Simulation summary

crystal & space group & case & theory & remark & result \\
\hline
SrFe2SiP & I4mm & on the lattice of CaFe2SiP & DFT (LDA) & - & density of states within about 0.2 eV of the Fermi level 0.641 states/eV per atom \\
yttrium niobium nitride (YNbN2) & No. 166 & - & PET-OMAD-S (machine-learned potential) & - & elastic constant C44 175.5 GPa; Poisson's ratio (Hill average) 0.244; longitudinal speed of sound in a polycrystal 7.579 km/s; transverse speed of sound in a polycrystal 4.412 km/s; elastic Debye temperature 636.8 K \\
Ge2BiSbSe6 & No. 146 & - & DFT (LDA) & - & bulk modulus 34 GPa \\
Ru-Pt compound Ru2Pt & No. 139 & - & DFT (LDA) & - & density of states within about 0.2 eV of the Fermi level 0.889 states/eV per atom; mean Fermi velocity 5.363 10⁵ m/s \\
Hf2PdN & P63/mmc & - & hybrid DFT (HSE06) & doubtful: it includes the strain energy of another functional's geometry & formation energy -1.18 eV/atom \\
Co-Pd-Sn compound Co2PdSn4 & No. 166 & +0.75% isotropic strain within the (0001) plane & DFT-PBEsol & without LO-TO splitting & highest zone-center phonon frequency 210 cm-1 \\
CrB-type VB & Cmcm & - & DFT (r2SCAN) & without LO-TO splitting & highest zone-center phonon frequency 792 cm-1 \\
ordered MgSe0.8Te0.2 & No. 160 & - & r²SCAN+rVV10 & - & hole mass (harmonic mean over directions) 0.528 m_e \\